Ga2CuLiSe4 (#82) was studied in DFT (PBEsol), where its orientationally averaged effective hole mass (harmonic average) equals 0.338 m₀.
Within DFT (LDA), ZnMgO2 (#8) (+2% biaxial strain in the (010) plane) is found to have an orientationally averaged effective hole mass (harmonic average) of 0.846 m₀, an energy relative to the unstrained structure of 5.568 meV atom⁻¹ and an average in-plane normal stress (+ tensile, − compressive) of 3.901 GPa.
HgCdTe2 (#156) was studied in DFT (r2SCAN), where its mean atomic volume equals 35.3 A^3/atom.
Within DFT (PBEsol), AlInSc2O6 (#146) (remark: doubtful) is found to have an orientationally averaged effective hole mass (harmonic average) of 1.764 m₀.
Within DFT (r2SCAN), a two-dimensional structure of Zr3HfS8 is found to have a calculated electronic band gap of 1.56 eV.
Within PW91, a sheet of Mg2SiSe6S (+0.75% biaxial strain in its plane) (remark: doubtful: the cells may differ in a second way, such as a distortion that only some of them made, so their differences needn't come from the stated change) is found to have an ionization energy of 6.05 eV.
MnCdSeTe (#160) (-1% uniaxial strain along [0001]) was studied in PBE+U (remark: not the ground state), where its magnetic moment equals 1.25 Bohr magnetons per atom.
Within DFT (PBEsol), V3Al3N8 (#6) (+1.5% biaxial strain in the (100) plane) is found to have a mean atomic volume of 11.9 A^3/atom.